Computed values

DD-r2SCANH with spin-orbit coupling predicts that Lu$_3$Sb$_5$O$_{12}$ (space group No. 217) has a lowest direct band-to-band transition energy minus band gap in DD-r2SCANH of 0.01 eV.
DD-r2SCANH with spin-orbit coupling predicts that KScGe2O6 (space group C2/c) has a lowest direct band-to-band transition energy minus band gap in DD-r2SCANH of 0.08 eV.
DD-r2SCANH with spin-orbit coupling gives Mg2TeS (space group I-42d) a lowest direct band-to-band transition energy minus band gap in DD-r2SCANH of 0.00 eV.
DD-r2SCANH with spin-orbit coupling predicts that SnIn$_2$ZnO$_6$ (space group No. 146) has a lowest direct band-to-band transition energy minus band gap in DD-r2SCANH of 0.02 eV.
DD-r2SCANH with spin-orbit coupling predicts that InO (space group No. 139) has a lowest direct band-to-band transition energy minus band gap in DD-r2SCANH of 0.00 eV.
DD-r2SCANH with spin-orbit coupling gives Nb$_2$TiUO$_{10}$ (space group No. 70) a lowest direct band-to-band transition energy minus band gap in DD-r2SCANH of 0.00 eV.
DD-r2SCANH with spin-orbit coupling predicts that TiBa$_2$O$_4$ (space group No. 14) has a lowest direct band-to-band transition energy minus band gap in DD-r2SCANH of 0.15 eV.
DD-r2SCANH gives AlO$_2$H (space group No. 31) a lowest direct band-to-band transition energy minus band gap in DD-r2SCANH of 0.00 eV.
DD-r2SCANH with spin-orbit coupling gives inverse spinel Zn2SnO4 (space group Imma) a lowest direct band-to-band transition energy minus band gap in DD-r2SCANH of 0.00 eV.
DD-r2SCANH with spin-orbit coupling gives Sb$_2$TeSe$_2$ (space group No. 62) a lowest direct band-to-band transition energy minus band gap in DD-r2SCANH of 0.06 eV.
DD-r2SCANH with spin-orbit coupling gives Ga$_3$Cs$_5$Se$_7$ (space group No. 12) a lowest direct band-to-band transition energy minus band gap in DD-r2SCANH of 0.02 eV.
DD-r2SCANH with spin-orbit coupling gives double perovskite Ba2ScNbO6 (space group Fm-3m) a lowest direct band-to-band transition energy minus band gap in DD-r2SCANH of 0.00 eV.
DD-r2SCANH gives BN (space group No. 194) a lowest direct band-to-band transition energy minus band gap in DD-r2SCANH of 0.75 eV.
DD-r2SCANH with spin-orbit coupling gives RhAsS (space group No. 198) a lowest direct band-to-band transition energy minus band gap in DD-r2SCANH of 0.35 eV.
DD-r2SCANH with spin-orbit coupling predicts that ordered HfSe$_{0.5}$S$_{2.5}$ (space group No. 6) has a lowest direct band-to-band transition energy minus band gap in DD-r2SCANH of 0.17 eV.
DD-r2SCANH with spin-orbit coupling predicts that Y6PoO12 (space group R-3) has a lowest direct band-to-band transition energy minus band gap in DD-r2SCANH of 0.14 eV.
DD-r2SCANH with spin-orbit coupling predicts that ordered Cd$_{0.5}$Zn$_{0.5}$Se$_{0.5}$S$_{0.5}$ (space group No. 160) has a lowest direct band-to-band transition energy minus band gap in DD-r2SCANH of 0.00 eV.
DD-r2SCANH predicts that TiSc$_2$O$_5$ (space group No. 38) has a lowest direct band-to-band transition energy minus band gap in DD-r2SCANH of 0.02 eV.
DD-r2SCANH with spin-orbit coupling gives ordered Cd$_{0.5}$Zn$_{0.5}$Te$_{0.5}$Se$_{0.5}$ (space group No. 160) a lowest direct band-to-band transition energy minus band gap in DD-r2SCANH of 0.00 eV.
DD-r2SCANH with spin-orbit coupling predicts that In$_2$SrP$_2$ (space group No. 194) has a lowest direct band-to-band transition energy minus band gap in DD-r2SCANH of 0.00 eV.
DD-r2SCANH with spin-orbit coupling predicts that Sb$_4$O$_5$I$_2$ (space group No. 14) has a lowest direct band-to-band transition energy minus band gap in DD-r2SCANH of 0.40 eV.
DD-r2SCANH predicts that Dy$_2$O$_2$S (space group No. 164) (remark: 4f levels left out) has a lowest direct band-to-band transition energy minus band gap in DD-r2SCANH of 0.27 eV.
DD-r2SCANH with spin-orbit coupling predicts that CuNa$_2$P (space group No. 63) has a lowest direct band-to-band transition energy minus band gap in DD-r2SCANH of 0.19 eV.
DD-r2SCANH with spin-orbit coupling predicts that YLiF$_4$ (space group No. 88) has a lowest direct band-to-band transition energy minus band gap in DD-r2SCANH of 0.00 eV.
DD-r2SCANH with spin-orbit coupling predicts that AlRb$_6$Sb$_3$ (space group No. 11) has a lowest direct band-to-band transition energy minus band gap in DD-r2SCANH of 0.13 eV.
DD-r2SCANH with spin-orbit coupling predicts that ordered CuInSe$_{1.5}$S$_{0.5}$ (space group No. 5) has a lowest direct band-to-band transition energy minus band gap in DD-r2SCANH of 0.00 eV.
DD-r2SCANH with spin-orbit coupling gives AlZnPSe (space group No. 160) a lowest direct band-to-band transition energy minus band gap in DD-r2SCANH of 0.25 eV.
DD-r2SCANH with spin-orbit coupling predicts that K$_2$TeO$_3$ (space group No. 147) has a lowest direct band-to-band transition energy minus band gap in DD-r2SCANH of 0.20 eV.
DD-r2SCANH predicts that bridgmanite (MgSiO3) (space group Pnma) has a lowest direct band-to-band transition energy minus band gap in DD-r2SCANH of 0.07 eV.
DD-r2SCANH with spin-orbit coupling gives CuGaSeS (space group I212121) a lowest direct band-to-band transition energy minus band gap in DD-r2SCANH of 0.00 eV.
DD-r2SCANH gives ZnNdAsO (space group No. 129) (remark: 4f levels left out) a lowest direct band-to-band transition energy minus band gap in DD-r2SCANH of 0.00 eV.
DD-r2SCANH gives orthorhombic AlSmO$_3$ (remark: 4f levels left out) a lowest direct band-to-band transition energy minus band gap in DD-r2SCANH of 0.02 eV.